Simulation summary

optB88-vdW run on YGa₂(112̄0) surface (P6/mmm), 10.6-Å-thick slab finished: work function φ = 4.2 eV
DFT-PBE run on YNi, (001) thin film, around 11 angstroms thick, outermost nickel swapped out for aluminum finished: work function φ = 3.5 eV